r2SCAN+U predicts that As$_{2}$MnO$_{4}$ [P4$_{2}$/mbc, #135] has a shortest As–O distance of 1.73 Å and a shortest Mn–O distance of 2.11 Å. r2SCAN predicts that Cr23C6 [Fm-3m] has a shortest Cr–C distance of 2.13 Å and a minimum Cr–Cr interatomic distance of 2.42 Å. r2SCAN gives CuGeRhS$_{4}$ [Imma, #74] a shortest Cu–S distance of 2.28 Å, a shortest Rh–S distance of 2.36 Å and a shortest Ge–S distance of 2.38 Å. r2SCAN gives Co2AlSi2 [P-3m1] a shortest Co–Si distance of 2.25 Å and a shortest Co–Al distance of 2.37 Å. r2SCAN predicts that barium calcium carbonate [P321, #150] has a shortest C–O distance of 1.29 Å, a shortest Ca–O distance of 2.37 Å and a shortest Ba–O distance of 2.79 Å. r2SCAN predicts that MgNaO$_{7}$P$_{2}$Rb [Cmc2$_{1}$, #36] has a shortest P–O distance of 1.50 Å, a shortest Mg–O distance of 1.94 Å, a shortest Na–O distance of 2.25 Å and a shortest Rb–O distance of 2.99 Å. r2SCAN+rVV10 predicts that NaI [Fm-3m] has a shortest Na–I distance of 3.20 Å. r2SCAN+U gives α-manganese molybdate a shortest Mo–O distance of 1.74 Å and a shortest Mn–O distance of 2.09 Å.